Calculated properties

r2SCAN gives substitutional La on the Ta site in amorphous TaB2 (avg. over sites) (remark: not checked against measurements; a learned potential made the glass; other atoms move most in some hops; some hops differ from the host atom's; only 2 sites gave a value; sites were chosen for an easy hop of the host's atom) an Ea(vacancy hop) − Ea(Ta self-hop), from barrier difference minus vacancy binding of -1.84 eV.